Calculated properties

formula; space group; theory; result
KO6SV; P2_1/c, no. 14; r2SCAN+U; bulk modulus 10 GPa
FeB2; Pnma; Slack's formula on r2SCAN's elastic constants; Slack-model lattice thermal conductivity κL at 300 K 90.8 W/(m K)
BiClF2; P21/m; HSE06; theoretical direct band gap 5.06 eV
CaCu4Ga intermetallic; P-6m2, no. 187; r²SCAN; ΔEf -0.2 eV atom⁻¹